{"compound": "ZnTlLiSe2", "space_group": "C2/m, no. 12", "method": "HSE06", "mean atomic volume [Å³/atom]": 24.6}